ScGaN2 [P4/mmm] / PBEsol / enthalpy of mixing ΔH_mix from the Fm-3m end members ScN and GaN 93.63 meV atom⁻¹